{"formula": "BCl adsorbed on Ru(0001) already carrying 23.6 B adatoms per square nanometre", "case": "supercell area of 1.02 nm²", "xc": "rev-vdW-DF2", "remark": "the surface itself rearranges; the layer has a lower arrangement that the search missed; the search may have missed a lower arrangement of the layer", "q_ads (Bader) [e]": -0.01, "adsorbate-induced work function change [eV]": 0.27, "ω_max of the adsorbate (harmonic) [cm-1]": 956}
{"formula": "B adatom on Mo(110) precovered with 10.7 F atoms per nm²", "case": "supercell area of 1.12 nm²", "xc": "rev-vdW-DF2", "remark": "the layer has a lower arrangement that the search missed", "q_ads (Bader) [e]": -0.83, "adsorbate-induced work function change [eV]": 0.09, "ω_max of the adsorbate (harmonic) [cm-1]": 832}
{"formula": "bis(1-dimethylamino-2-methyl-2-propoxo)tin adsorbed on α-cristobalite SiO2(101) with 4.9 single silanols per nm²", "case": "coverage 0.61 × 10¹⁴ cm⁻², molecular state", "xc": "r²SCAN+rVV10", "remark": "partly dissociated, with a bond stretched by over 18%", "adsorbate net charge from Bader analysis [e]": 0.20, "vacuum energy level shift on adsorption [eV]": -1.00}
{"formula": "N2 adsorbate on TiN(111) capped with a saturated NH layer in place of the next N layer", "case": "coverage 1.08 × 10¹⁴ cm⁻², molecular state", "xc": "r²SCAN+rVV10", "remark": "an idealized termination", "adsorbate net charge from Bader analysis [e]": -0.02, "work function shift upon adsorption [eV]": 0.03}
{"formula": "ZrCl4 on clean C54-TiSi2(001)", "case": "coverage 0.64 × 10¹⁴ cm⁻², molecular state", "xc": "r²SCAN+rVV10", "remark": "partly dissociated, with a bond stretched by over 18%; the thin slab distorts; the surface is metastable, as it has a lower form", "adsorbate net charge from Bader analysis [e]": -1.16, "work function shift upon adsorption [eV]": 0.38}
{"formula": "CH2C(O)CHC(CH)O adsorbed on Rh(111) already carrying 4.0 N adatoms per square nanometre", "case": "supercell area of 1.01 nm²", "xc": "rev-vdW-DF2", "q_ads (Bader) [e]": -0.58, "adsorbate-induced work function change [eV]": 0.28, "ω_max of the adsorbate (harmonic) [cm-1]": 3092}
{"formula": "CH2F2/Ge(100)-p(2×2), clean surface with buckled dimers", "case": "coverage 0.78 × 10¹⁴ cm⁻², molecular state", "xc": "r²SCAN+rVV10", "adsorbate net charge from Bader analysis [e]": -0.04, "vacuum energy level shift on adsorption [eV]": -0.26}
{"formula": "RuCp2 adsorbed on Si(111), with one H on each top Si atom", "case": "coverage 0.87 × 10¹⁴ cm⁻², molecular state", "xc": "r²SCAN+rVV10", "adsorbate net charge from Bader analysis [e]": 0.00, "vacuum energy level shift on adsorption [eV]": -0.17}